First-principles data

Formula  Symmetry  Method  Result
NaBaCoF6  P21/c, no. 14  r²SCAN+U  net magnetic moment 0.00 μB per atom
LiAc3Fe2O9  P-3m1  HSE06  theoretical gap of one spin 3.10 eV
OsSi4As4  P1, no. 1  r²SCAN  mean Bader charge (Os) -0.69 e; mean Bader charge (Si) 1.16 e; mean Bader charge (As) -0.99 e
Y2Co2Al  C2/c, no. 15  r²SCAN  log moment slope with log volume 4.13; hydrostatic bulk modulus 80.9 GPa
Mg2ZnSn  P4/mmm, no. 123  r²SCAN  nearest neighbours (Mg–Sn) 3.04 Å; nearest neighbours (Mg–Zn) 3.04 Å
BaNp6F25  R-3m, no. 166  r²SCAN+U  net magnetic moment 0.59 μB per atom
CaBi2O4  R-3m  r²SCAN+rVV10  volume 18.1 Å³ per atom
CH5BN2S  Pnma, no. 62  r²SCAN+rVV10 shifted to the HSE06 gap  refractive index at 589 nm (along a) 1.98; refractive index at 589 nm (along b) 1.63; refractive index at 589 nm (along c) 1.92
Sc6P2Se3S  C2/m  r²SCAN  unscreened plasma energy of free electrons 3.63 eV; least unscreened plasma energy over polarisations 2.84 eV; lowest plasmon 18.39 eV; sunlight absorbed by an opaque piece 54 %; daylight through a 10 nm film 64 %; width of hyperbolic range 0.30 eV
TiMnRuRh  F-43m  r²SCAN  permittivity at 633 nm (ε1) 9.9; permittivity at 633 nm (ε2) 30
PbSn3Te4  Cmmm, no. 65  GW (G₀W₀@HSE06)  theoretical band gap 0.31 eV
CrNi14Ga  P4/mmm, no. 123  r²SCAN  resistivity times mean free path along worst axis 13.7 ×10⁻¹⁶ Ω m²; spin polarisation of current 20 %
Li2NiMn2O6  Cmce, no. 64  r²SCAN+U  mean Bader charge (Li) 0.91 e; mean Bader charge (Ni) 1.32 e; mean Bader charge (Mn) 1.97 e; mean Bader charge (O) -1.18 e
YHf2N3  Immm  r²SCAN  unscreened plasma energy of free electrons 7.13 eV; least unscreened plasma energy over polarisations 6.78 eV; lowest plasmon 2.83 eV; width of clear window above plasmon 0.27 eV; plasmonic quality −ε1/ε2 at 633 nm 7.4; sunlight absorbed by an opaque piece 18 %
Cu2MgSnS4  I-42m  r²SCAN  band centre from the valence band top (filled shells, S 3p) -3.97 eV
Ca2SnS4  Pbam, no. 55  r²SCAN  formation energy -1.60 eV per atom
Li3Pb  Fm-3m, no. 225  r²SCAN  wavelength (dip in reflectance) 570 nm; reflectance (dip in reflectance) 4 %
RbTaOBr4  C2, no. 5  r²SCAN+rVV10  hole mass (along b) 0.87 m_e; hole mass (at 13° from [101]) 4.6 m_e; hole mass (at 16° from [10−1]) 15 m_e
PbHfGe2O7  C2, no. 5  r²SCAN  nearest neighbours (Ge–O) 1.74 Å; nearest neighbours (Hf–O) 2.04 Å; nearest neighbours (Pb–O) 2.39 Å
Sr2Au3Zn4Al  P-4m2, no. 115  r²SCAN  elastic constant (C11) 95.0 GPa; elastic constant (C12) 44.3 GPa; elastic constant (C13) 65.3 GPa; elastic constant (C33) 108 GPa; elastic constant (C44) 23.8 GPa; elastic constant (C66) 16.0 GPa
Sc3Cu4Ge2Si2  Immm  r²SCAN  colour CIELAB (L*) 76; colour CIELAB (a*) 1; colour CIELAB (b*) 1; colour CIELAB (C*) 1
Rb2MnTeO6  P-31c, no. 163  r²SCAN+U  Curie Weiss temperature -5.9 K
Ag3Ga4  P-1, no. 2  r²SCAN  width of hyperbolic range 0.00 eV; mean interband ε2 from 800 to 2500 nm 65
ordered Cs1.5Rb0.5MnCl4  P-3m1, no. 164  r²SCAN+U+rVV10  volume 34.9 Å³ per atom
CsZrPS5  P-1, no. 2  r²SCAN+rVV10  electrons per atom (filled shells, Cs 5p) 6.0; band centre from the valence band top (filled shells, Cs 5p) -7.22 eV; electrons per atom (filled shells, Zr 4d) 2.6; electrons per atom (filled shells, P 3p) 2.8; electrons per atom (filled shells, S 3p) 4.6; band centre from the valence band top (filled shells, S 3p) -1.96 eV
Zr6NbRh2  C2/m, no. 12  r²SCAN  reflectance (450 nm) 54 %; reflectance (550 nm) 58 %; reflectance (633 nm) 61 %; reflectance (650 nm) 61 %
Sn6TeSe2S3  C2/m  r²SCAN+rVV10  mean Bader charge (Sn) 0.93 e; mean Bader charge (Te) -0.70 e; mean Bader charge (Se) -0.89 e; mean Bader charge (S) -1.04 e
FeNi5  C2/m  r²SCAN  site moments (Fe) 3.11 μB
Mg2TiCo5B2  P4/mbm, no. 127  r²SCAN  states at the Fermi level 0.33 per eV per atom
Y12Fe6Ge  Im-3, no. 204  r²SCAN  log moment slope with log volume 0.81; hydrostatic bulk modulus 54.8 GPa
Y3RhTe  P21/m, no. 11  r²SCAN+rVV10  mean Bader charge (Y) 1.45 e; mean Bader charge (Rh) -2.81 e; mean Bader charge (Te) -1.54 e
Pd3Ge  I4/mcm, no. 140  r²SCAN  field gradient Vzz (Ge) -5.86 ×10²¹ V/m²; field gradient's asymmetry (Ge) 0.00; quadrupole coupling size (Ge) 27.8 MHz; highest NQR line (Ge) 4.63 MHz